We ran r2SCAN+rVV10 on Mo2CrS2Se4 [P3m1] (-1% biaxial strain in the (0001) plane) (remark: not the ground state; doubtful; without LO-TO splitting) and found that its highest zone-center phonon frequency is 478 cm⁻¹.